DFT (LDA) gives ordered PtS0.5SeTe0.5 in P3m1 (remark: doubtful: it relaxed to a cell whose proportions differ from the given one's by over 8%) a DOS near EF (about ±0.2 eV) of 0.329 states/eV per atom.

DFT (r2SCAN) gives zirconium monogermanide in Cmcm a DOS near EF (about ±0.2 eV) of 0.335 states/eV per atom.

vdW-DF-C09 predicts that ZnCs3F6 in P-1 has a DOS near EF (about ±0.2 eV) of 0.662 states/eV per atom.

SCAN+rVV10 predicts that ZnHf2N in P63/mmc (pressure: 1.5 GPa) has a DOS near EF (about ±0.2 eV) of 0.371 states/eV per atom.

hybrid DFT (HSE06) predicts that Sr2Al3 in Fdd2 has a DOS near EF (about ±0.2 eV) of 0.478 states/eV per atom.

HISS gives CaGeO in P4/nmm a DOS near EF (about ±0.2 eV) of 0.223 states/eV per atom.

N12 gives CuBaAs2 in R-3m (cell parameters taken from BaRhAs2) a DOS near EF (about ±0.2 eV) of 0.546 states/eV per atom and a mean Fermi velocity ⟨vF⟩ of 5.274 10⁵ m/s.

r2SCAN-L predicts that RhPt2 in P-3m1 has a DOS near EF (about ±0.2 eV) of 1.908 states/eV per atom and a mean Fermi velocity ⟨vF⟩ of 3.390 10⁵ m/s.

hybrid DFT (HSE06) gives W6Ge2P in P-62m a DOS near EF (about ±0.2 eV) of 0.577 states/eV per atom.

optB86b-vdW predicts that cubic Laves phase Pd2Sr in Fd-3m has a DOS near EF (about ±0.2 eV) of 0.466 states/eV per atom.

DFT (r2SCAN) gives InFeMn2 in F-43m (remark: not the ground state) a DOS near EF (about ±0.2 eV) of 1.000 states/eV per atom, a mean Fermi velocity ⟨vF⟩ of 3.019 10⁵ m/s, a spin polarization near the Fermi level of -67.24 % and a maximum atom-resolved spin moment of 3.869 μB.

DFT (PBEsol) predicts that In2Sc2S in R-3m (ε_[11-20] = -1%, uniaxial) has a DOS near EF (about ±0.2 eV) of 0.641 states/eV per atom, a strain energy of 0.584 meV per atom and an axial stress under uniaxial loading (tensile positive) of -0.794 GPa.